Calculations on the band of the O-H stretch of OH bonded to Si (one mode per cell) at the reacting site after the step O-H* + O-Ru(EtCp)* → (O)2Ru* + EtCpH (earlier: Ru(EtCp)(dmpd) binds at O-H and loses dmpd as Hdmpd; dmpd = 2,4-dimethylpentadienyl) on amorphous SiO2 surface model (OH coverage = 4.1 nm⁻²) (simulation cell of 1.5 nm²) with GGA-PBEsol (remark: one small patch, and a learned potential made the glass; the product may have lower forms) yield a ⟨d⟩ of the stretching bonds of 0.972 Å.